Simulation summary

YGa3N4 (Pm-3m) | PET-OMAD-S (machine-learned potential) | enthalpy of formation: -0.38 eV atom⁻¹
trigonal PbSiGe2 (#156), +0.75% (0001) biaxial strain | DFT (LDA) | DOS(E_F): 0.248 states/eV per atom
GaVC2 (P63mc) | DFT (PBE) | cell volume per atom: 12.2 Å3/atom
monoclinic Sc5InN6 (#10) | WC | cell volume per atom: 11.4 Å3/atom
B1 hafnium monocarbide, -3% (110) biaxial strain | MACE-MPA-0 (machine-learned potential) | elastic strain energy: 47.45 meV atom⁻¹ | ⟨σ_∥⟩ (tension positive): -20.93 GPa
β-MoB (Cmcm), at 5 GPa | DFT (r2SCAN) | DOS within ~0.2 eV of E_F: 0.410 states/eV per atom | mean Fermi speed: 6.208 10⁵ m/s | melting temperature: 2867 K; vs experiment: MoB (β, orthorhombic, Cmcm) at ambient pressure: melting point 2600 °C
3R-copper indium oxide, -0.8% (11-20) biaxial strain | DFT (PBEsol) | elastic strain energy: 1.687 meV atom⁻¹ | ⟨σ_∥⟩ (tension positive): -2.173 GPa
orthorhombic Ti2HfCN2 (#44), uniaxially strained by -0.5% along [100] | PET-OMAD-S (machine-learned potential) | elastic strain energy: 0.329 meV atom⁻¹ | uniaxial stress (+ tensile, − compressive): -2.049 GPa